Simulation summary

r2SCAN meta-GGA predicts that Ba4Bi3CdO12 in R-3c (wavelength: 555, thickness: 200) has a contrast of the reflectance between polarisations at 555 nm of 1 points.
r2SCAN meta-GGA gives akimotoite (MgSiO3) in R-3 a shear modulus of 134 GPa and a Young's modulus of 332 GPa. Experimentally, it has a shear modulus of 132 GPa (ilmenite, 298 K, Voigt-Reuss-Hill average). Experimentally, MgSiO3 (phase not stated) has a Young's modulus of 90 GPa (ceramic).
HSE06+D3 gives Ga2As2H2ICl in R3m a calculated least direct gap of 1.41 eV and a density of 4.22 g/cm³.
r2SCAN meta-GGA gives Zr2TiN4 in Fd-3m a volume of 12.8 Å³ per atom.
r2SCAN meta-GGA predicts that Pt2Ga3 in P-3m1 has a resistivity at 300 K of a square wire 8 nm wide in r2SCAN of 32.1 μΩ cm.
r2SCAN meta-GGA gives BaHgBi in P3m1 a density of 8.34 g/cm³, an energy above competing phases of 65 meV/atom, a cohesive energy of 2.32 eV/atom and a states at Fermi level of 0.65 per eV per atom.
rev-vdW-DF2 gives Ta2RuH in Immm a density of 14.83 g/cm³ and a states at Fermi level of 0.411 per eV per atom.
r²SCAN+rVV10 predicts that CaYPS in R3m has a volume of 23.1 Å³ per atom.
HSEsol, of the electrons alone, at long wavelengths predicts that Tl4SiS4 in Cc has a birefringence of 0.134 and a refractive index of 2.618.
r2SCAN meta-GGA predicts that CaTa3O6 in Immm has a contrast of the reflectance between polarisations at 555 nm of 8 points.
r²SCAN+rVV10 gives CdAl2SiP4 in I-42m a density of 3.19 g/cm³, an energy above competing phases of 2 meV/atom and a cohesive energy of 3.98 eV/atom.
r²SCAN+rVV10 gives BaZrO(TeO3)2 in Ama2 an energy of formation of -2.29 eV per atom.
HSE06 hybrid DFT predicts that Na2Ga3N3H2 in R3m has a calculated band gap of 2.61 eV.
vdW-DF-cx gives YSiH in Cmcm a net moment of 0.00 μB per atom.
phonons at Γ and the response to a field (r²SCAN) predicts that SnSe2 in I-42d (temperature: 900, bands: hse06, carriers: holes, doping: 19) has a static permittivity, as AMSET was given it of 9.9 and a polar phonon's effective energy of 15 meV.
Boltzmann equation in PET-MAD, on a structure that the potential relaxed and DFT didn't predicts that Li2MgSiS4 in I-42m (temperature: 300) has a share of the lattice thermal conductivity that is tunnelling between modes at 300 K by the Boltzmann equation in a learned potential of 1.24 %, a share of the heat-carrying phonons' scattering that is by four-phonon collisions at 300 K by the Boltzmann equation in a learned potential of 11.4 %, a free path beyond which half of the heat is carried at 300 K by the Boltzmann equation in a learned potential of 74.3 nm, a lattice thermal conductivity along a at 300 K by the Boltzmann equation in a learned potential of 16.38 W/(m K), a lattice thermal conductivity along b at 300 K by the Boltzmann equation in a learned potential of 16.38 W/(m K) and a lattice thermal conductivity along c at 300 K by the Boltzmann equation in a learned potential of 10.29 W/(m K).